compound, space group, case, method, remark, result
MgN2Zr, "R-3m, no. 166", -, r2SCAN, -, average Mg vibrational frequency ω_av 280 cm⁻¹; average Zr vibrational frequency ω_av 215 cm⁻¹; average N vibrational frequency ω_av 486 cm⁻¹
HfOSe, P213, -, r2SCAN, signs depend on the cell's orientation, d14 -6.0 pC/N
WCo7, P-6m2, at 600 K, r2SCAN, "metallic, and in good metals electrons carry most of the heat; by PBEsol, their part is 27 W/(m K) at 300 K; the lattice part leaves out scattering by electrons, so may be too high", lattice contribution to the thermal conductivity parallel to a 4.1 W/(m·K); b-axis lattice thermal conductivity 4.1 W/(m·K); lattice thermal conductivity κ_l in the c direction 4.1 W/(m·K)
CdMg2Te3, "Cc, no. 9", -, r2SCAN+rVV10, -, average Mg vibrational frequency ω_av 228 cm⁻¹; average Cd vibrational frequency ω_av 94 cm⁻¹; average Te vibrational frequency ω_av 98 cm⁻¹